| Crystal | Case | Theory | Remark | Isotropic C-13 hyperfine coupling of the atom with the largest spin density, charge state +6 [MHz] |
|---|---|---|---|---|
| substitutional C on an O site with added H near the amorphous Al2O3/amorphous InGaZn4O7 interface | within non-crystalline Al2O3, 0.3 Å from interface no. 1 | HSE06 | one site in one model; the passivant doesn't stay bonded at the defect; this method missed its lab check | 500.8 |